Calculated properties

nitrogen incorporated in place of oxygen in an amorphous Ga-Zn-O network (Ga-to-Zn ratio of 1 to 5) (where the host O had bonds of 1.87 Å to Ga and 2.02, 2.03 and 2.12 Å to Zn, Fermi level at the bottom of the conduction band, with respect to 1/2 N<sub>2</sub> and 1/2 O<sub>2</sub>) was studied in HISS (remark: a learned potential made the glass; not checked against measurements, and a related check on crystals missed; one site in one model), where its formation energy (charge +1) equals 6.71 eV and its formation energy (charge -1) equals 3.58 eV.